Computed values

Q: What does DFT (r2SCAN) give for K4Cu2Te2S(101) surface (space group Pbcn) (remark: perhaps lowered by a distortion)?
A: The surface energy is 0.23 J m⁻².

Q: What does DFT (r2SCAN) give for Cs8K4La4H3F21(112) surface (space group P-1)?
A: The surface energy is 0.27 J m⁻².

Task: estimate the derived from HSE06, and from the study of self-trapping (r2SCAN+rVV10, with the carrier's self-interaction removed) result for V2O5 (space group C2/m).
Answer: theoretical band gap minus the self-trapped hole level depth 2.10 eV

Task: estimate the DFT (r2SCAN) result for lanthanum trialuminide (space group P63/mmc).
Answer: enthalpy of formation -0.43 eV atom⁻¹

Q: What does HSE06+D3 give for RbMo2O4F5 (space group Imm2)?
A: The theoretical E_gap is 4.54 eV.

Task: estimate the hybrid DFT (HSE06) result for CaHgMo2O8 (space group P-1).
Answer: theoretical direct gap Eg^dir 3.87 eV and theoretical band gap including spin-orbit coupling 3.76 eV

Q: What does DFT (r2SCAN) give for Cs8BaTi2O9 (space group P-1)?
A: The net magnetic moment μ is 0.00 μ_B/atom.

Task: estimate the DFT (r2SCAN) result for GaAlSe3 (space group Cm).
Answer: volume per atom 25.4 Å³/atom

Q: What does hybrid DFT (HSE06) give for alphaII-vanadium oxyphosphate?
A: The theoretical direct gap Eg^dir is 3.70 eV.

Task: estimate the r2SCAN+rVV10 result for the (001) face of Ca8O7(O2) (space group Immm).
Answer: surface energy 1.82 J m⁻²

Q: What does DFT (r2SCAN) give for ScMo3(310) surface (space group Fm-3m)?
A: The work function Φ is 3.51 eV.

Q: What does DFT (r2SCAN) give for SrPt3O6 (space group Cmmm)?
A: The shear elastic modulus is 65 GPa and the Young's modulus of elasticity is 176 GPa.

Task: estimate the DFT (r2SCAN) result for the (211) surface of Tm2InSi2 (space group P4/mbm).
Answer: work function Φ 3.98 eV

Q: What does r2SCAN+U give for LiCuO2 (space group P21/c)?
A: The bulk elastic modulus is 85 GPa.

Task: estimate the DFT (r2SCAN) result for Rb3Ni2Se4 (space group C2) (remark: the magnetic order is undecided).
Answer: net magnetic moment μ 0.11 μ_B/atom

Task: estimate the r2SCAN+rVV10 result for CsTa7Ru8Ge2As4Te2 (space group R-3m).
Answer: shear elastic modulus 45 GPa and Young's modulus of elasticity 120 GPa

Task: estimate the DFT (r2SCAN) result for pyrochlore lutetium stannate.
Answer: net magnetic moment μ 0.00 μ_B/atom

Task: estimate the DFT (r2SCAN) result for the (102) surface of FeAu (space group P4/nmm).
Answer: surface energy 1.46 J m⁻²

Task: estimate the DFT (r2SCAN) result for SrLa7Al8O24 (space group Pm-3m).
Answer: volume per atom 10.9 Å³/atom

Task: estimate the DFT (r2SCAN) result for NiHf3S6 (space group R3).
Answer: volume per atom 20.0 Å³/atom

Task: estimate the DFT (r2SCAN) result for Y4GaTe3(100) surface (space group I-43m).
Answer: r2SCAN E_ads(NH3, molecular) -1.10 eV

Q: What does r2SCAN+rVV10 give for K2ZnZrSe3S (space group Pm)?
A: The bulk elastic modulus is 42 GPa.

Task: estimate the DFT (r2SCAN) result for V4AlC3 MAX phase(10-11) surface.
Answer: surface energy 2.39 J m⁻²

Q: What does r2SCAN+rVV10 give for tin monotelluride (space group P63mc)?
A: The net magnetic moment μ is 0.00 μ_B/atom.